* In₂PSb in P3m1, no. 156: vdW-DF3-opt1 DOS within ~0.4 eV of EF 0.081 states/eV per atom
* LaIr3Zn2 in P6/mmm, neutral Ir vacancy, 36-atom cell: N12 DOS within ~0.4 eV of EF 0.759 states/eV per atom
* LaYAl₂ in Fm-3m, no. 225, Ni-for-Al substitution (NiAl), 1 in every 16 substituted: DFT (r2SCAN) DOS within ~0.4 eV of EF 0.501 states/eV per atom
* CaNi2 in P63/mmc, neutral Ni-on-Ca antisite, 36-atom cell: DFT (LDA) DOS within ~0.4 eV of EF 1.128 states/eV per atom, total spin magnetic moment of the cell 0.000 μ_B, maximum spin magnetic moment on a single atom 0.000 μ_B
* GdFeSi in P4/nmm, Ga substituting for Si, 1 in 8: DFT-PBEsol DOS within ~0.4 eV of EF 0.946 states/eV per atom, electron spin polarization in an energy window around EF -5.56 %, total spin magnetic moment of the cell 59.12 μ_B, maximum spin magnetic moment on a single atom 7.064 μ_B
* Pt5Ag6 in C2/m: DFT-PBEsol DOS within ~0.4 eV of EF 0.528 states/eV per atom, GH 55.12 GPa, E_VRH 150.1 GPa, Poisson's ratio νH in the Hill approximation 0.362, polycrystalline longitudinal elastic wave velocity vl 4.051 km/s, transverse elastic wave velocity in the polycrystal 1.885 km/s
* Mn₈Si in I4/mmm, no. 139: vdW-DF2 DOS within ~0.4 eV of EF 1.452 states/eV per atom
* Co₂Ti₃Ge₄ in C2/m, no. 12: hybrid DFT (HSE06) DOS within ~0.4 eV of EF 0.425 states/eV per atom
* YPt4GaAl2 in R-3m, neutral Al-on-Ga antisite, 32-atom cell: TM DOS within ~0.4 eV of EF 0.264 states/eV per atom
* SnGe6Si in R3, neutral Ge-on-Sn antisite, 32-atom cell: LAK DOS within ~0.4 eV of EF 0.077 states/eV per atom
* Co3PtPd in R3m: r2SCAN+rVV10 DOS within ~0.4 eV of EF 0.890 states/eV per atom, electron spin polarization in an energy window around EF -67.63 %, maximum spin magnetic moment on a single atom 2.103 μ_B
* Y₃NiCu₂Al₃ in P31m, no. 157, neutral interstitial Cu (Cuᵢ), supercell of 27 atoms: DFT (LDA) DOS within ~0.4 eV of EF 0.645 states/eV per atom